With WC, we obtain for Co3Al in Fm-3m a density of states N(E) averaged over approximately EF ± 0.2 eV of 1.163 states/eV per atom, an average electron speed at the Fermi level of 2.230 10⁵ m/s, a near-EF spin polarization of -63.47 % and a largest atomic spin magnetic moment of 1.689 Bohr magnetons. Calculations on a neutral Ba-site vacancy (12-fold site) in Ba3Al2Sn3 in P21/m (32-atom supercell) with DFT (r2SCAN) yield a mean outward displacement of first-shell atoms from the defect site of -0.024 angstrom and a largest displacement of a host atom of 0.319 angstrom. With r²SCAN+rVV10, we obtain for the (110) facet of NiSbTe in P213 (8.9 Å thick layer) a surface formation energy of 0.87 J/m². With HSE03+SOC, we obtain for the (110) facet of TaPt2 in I4/mmm (11.9 Å thick layer) a workfunction of 5.01 eV.